Task: estimate the r2SCAN + Landauer transport result for silver at the symmetric [1-10] tilt boundary Σ3 (112) of fcc rhodium (substitutional solute on the Rh site, 1.41 atoms nm⁻²) (remark: this method missed its lab check on pure metals' clean boundaries; may not be converged).
Answer: specific resistance added to the clean boundary's 0.022 fΩ m², specific resistance 0.389 fΩ m², mean electron reflection probability 47.4 % and Landauer conductance per area 1.217 ×10¹⁵ S/m²

Task: estimate the LAK + Landauer transport result for O-decorated Σ5 (310)[001] symmetric tilt GB in face-centred cubic Al (interstitial dopant, areal concentration 0.99×10¹⁸ m⁻²) (remark: the same calculation in r2SCAN missed its lab check on pure metals' clean boundaries; may not be converged).
Answer: specific resistance added to the clean boundary's 0.064 fΩ m², specific resistance 0.414 fΩ m², mean electron reflection probability 36.9 % and Landauer conductance per area 0.8899 ×10¹⁵ S/m²

Task: estimate the LAK + Landauer transport result for the bcc W Σ3 (111)[1-10] symmetric tilt GB with H at the boundary (interstitial dopant, areal concentration 5.75×10¹⁸ m⁻²) (remark: the same calculation in r2SCAN missed its lab check on pure metals' clean boundaries; may not be converged).
Answer: specific resistance added to the clean boundary's 0.1 fΩ m², specific resistance 1.77 fΩ m², mean electron reflection probability 56.7 % and Landauer conductance per area 0.3196 ×10¹⁵ S/m²

Task: estimate the r2SCAN + Landauer transport result for the Al_Si substitutional defect at the (111) twin boundary of MnP-type NiSi (solute coverage of 2.63 nm⁻²) (remark: this method missed its lab check on pure metals' clean boundaries; the solute hardly binds there; the solute's site lies off the boundary plane; may not be converged).
Answer: specific resistance added to the clean boundary's 0.010 fΩ m², specific resistance 1.56 fΩ m², mean electron reflection probability 48.8 % and Landauer conductance per area 0.3131 ×10¹⁵ S/m²

Q: What does r2SCAN + Landauer transport give for fluorite CoSi2 Σ9 (221)[1-10] symmetric tilt grain boundary with B replacing Si (solute coverage of 2.36 nm⁻²) (remark: this method missed its lab check on pure metals' clean boundaries; may not be converged)?
A: The specific resistance added to the clean boundary's is -0.030 fΩ m², the specific resistance is 1.95 fΩ m², the mean electron reflection probability is 61.3 % and the Landauer conductance per area is 0.3144 ×10¹⁵ S/m².

Q: What does r2SCAN + Landauer transport give for Mg at a (11-21)[1-100] STGB in hcp Ru (substitutional solute on the Ru site, 4.77 atoms nm⁻²) (remark: this method missed its lab check on pure metals' clean boundaries; the solute changed the boundary's structure; may not be converged)?
A: The specific resistance added to the clean boundary's is 0.262 fΩ m², the specific resistance is 0.658 fΩ m², the mean electron reflection probability is 50.9 % and the Landauer conductance per area is 0.7727 ×10¹⁵ S/m².

Q: What does PBEsol + Landauer transport give for Ru at the Σ3 (112)[1-10] symmetric tilt grain boundary in fcc Ir (substituting for Ir, 5.52 solute atoms per nm²) (remark: the same calculation in r2SCAN missed its lab check on pure metals' clean boundaries; the solute hardly binds there; the solute's site lies off the boundary plane; may not be converged)?
A: The specific resistance added to the clean boundary's is 0.047 fΩ m², the specific resistance is 0.610 fΩ m², the mean electron reflection probability is 55.1 % and the Landauer conductance per area is 0.9039 ×10¹⁵ S/m².

Q: What does LAK + Landauer transport give for the Ni-decorated Σ13 [001](510) symmetrical tilt boundary in fcc copper (substitutional solute on the Cu site, 3.07 atoms nm⁻²) (remark: the same calculation in r2SCAN missed its lab check on pure metals' clean boundaries; the solute hardly binds there; the solute's site lies off the boundary plane; may not be converged)?
A: The specific resistance added to the clean boundary's is 0.059 fΩ m², the specific resistance is 0.175 fΩ m², the mean electron reflection probability is 16.4 % and the Landauer conductance per area is 0.9411 ×10¹⁵ S/m².

Task: estimate the PBEsol + Landauer transport result for interstitial N at the Σ5 (310)[001] symmetric tilt grain boundary in θ-CuAl2 (solute coverage of 2.2 nm⁻²) (remark: the same calculation in r2SCAN missed its lab check on pure metals' clean boundaries; may include another fault beside the boundary; may not be converged).
Answer: specific resistance added to the clean boundary's 0.364 fΩ m², specific resistance 0.811 fΩ m², mean electron reflection probability 43.7 % and Landauer conductance per area 0.5386 ×10¹⁵ S/m²